DFT results

| compound | space group | theory | bulk elastic modulus [GPa] |
|---|---|---|---|
| Ga₂SnF₈ | P3̄m1, #164 | DFT (r2SCAN) | 70 |
| Nb₂Sn | I4/mmm, #139 | DFT (r2SCAN) | 162 |
| Mn(HSO₄)₂·H₂O | P2₁/c, #14 | r2SCAN+U+rVV10 | 29 |
| Ca₃ZnN | Pm3̄m, #221 | DFT (r2SCAN) | 51 |
| Sc₆RuIr₅ | Cmmm, #65 | DFT (r2SCAN) | 177 |
| TiTaN₂ | P4/mmm, #123 | DFT (r2SCAN) | 328 |
| Hg₃TeSe₂ | Cc, #9 | r2SCAN+rVV10 | 49 |
| C₁₄H₁₂ClNO | Pc, #7 | r2SCAN+rVV10 | 12 |
| TiMo₅ | Cmmm, #65 | DFT (r2SCAN) | 243 |
| AgGaTeSe | Cc, #9 | r2SCAN+rVV10 | 54 |
| W₂NiIr₉ | P4/mmm, #123 | DFT (r2SCAN) | 348 |
| InGa₄Sb₅ | R3m, #160 | r2SCAN+rVV10 | 53 |